{"formula": "trigonal AlMoN₂", "sg": "P3m1", "case": "point defect C_N (next to 3 Al and 1 Mo), 25% C-doped", "xc": "HSE06 hybrid DFT", "density of electronic states g(E) within roughly 0.4 eV on either side of the Fermi level [states/eV per atom]": 0.294}